With rSCAN, we obtain for Cs₂BaSrCl₆ in P4/m (remark: doubtful: it includes the strain energy of another functional's geometry) a formation energy of -2.6 eV per atom. With r2SCAN, we obtain for Ta2SiC in P63/mmc a formation energy of -0.6 eV per atom. Calculations on SrMgCo2Si2 in P-3m1 with r2SCAN yield a formation energy of -0.3 eV per atom. With PBEsol, we obtain for Hf2ZrLiN in P4/mmm a formation energy of -0.6 eV per atom. Calculations on Mo2Si3C5 in R3m with r2SCAN yield a formation energy of 0.1 eV per atom. Calculations on KLi₂As in R3m with PET-OMat-S+D3(BJ) (machine-learned potential) yield a formation energy of -0.6 eV per atom. With r2SCAN, we obtain for PbSn₃Te₄ in Cmmm a formation energy of -0.3 eV per atom. With SCAN, we obtain for AuGaSe₂ in I-42d a formation energy of -0.3 eV per atom.